Simulation summary

Calculations on ScGa4AlN6 in P3m1, trigonal with LC-ωPBE yield a calculated direct gap E_g,dir of 8.888 eV.
With MACE-MPA-0 (machine-learned potential), we obtain for Cs4OBrI in I4mm, tetragonal (remark: without LO-TO splitting) a highest phonon wavenumber at q = 0 (without LO–TO splitting) of 196 cm⁻¹.
With PET-OMat-S (machine-learned potential), we obtain for ScZr2MgN in P4/mmm, tetragonal (under biaxial strain of +1.6% in the (001) plane) (remark: without LO-TO splitting) a highest phonon wavenumber at q = 0 (without LO–TO splitting) of 519 cm⁻¹.
With r2SCAN+SOC, we obtain for HfCu3S4 in P-43m, cubic an average volume per atom of 21.2 Å³ per atom.
With TASK, we obtain for SnSiO4 in P6_3, hexagonal an electron band mass of 0.70 m0.
Calculations on YAg5Sb in P4/mmm with SevenNet-0 (machine-learned potential) (remark: doubtful: it relaxed to a cell whose proportions differ from the given one's by over 8%) yield a bulk elastic modulus of 66 GPa.
Calculations on stannite Cu2MnSnS4 in I-42m, tetragonal (under biaxial strain of +1% in the (110) plane) with r2SCAN yield a lowest zone-center optical phonon frequency (negative if imaginary) of 72.14 cm⁻¹.
Calculations on Nb5Mo in Cmmm (-3.6% uniaxial strain along [010]) with PBEsol (remark: doubtful) yield a strain energy of 4.094 meV/atom.
With PBEsol, we obtain for Ba2AuAs in R-3m a formation enthalpy of -0.86 eV/atom.
Calculations on Hg2Mg2Se3Te in P-4m2 (+1.6% biaxial strain in the (100) plane, other dimensions held) with HSE06 yield a calculated energy gap of 0.86 eV.
With r2SCAN, we obtain for CuAgSn2N2O2 in Pm, monoclinic a crystallographic density D_x of 5.729 g cm⁻³, a mean NN distance of 1.937 Å, a unit-cell edge length a of 5.444 Å, a unit-cell parameter b of 3.429 Å, a lattice parameter c of 7.302 Å and a β (conventional cell) of 94.37 deg.
Calculations on SnCdSe2 in P63mc (on the lattice of SnZnSe2) with HISS+SOC yield a calculated energy gap of 0.82 eV.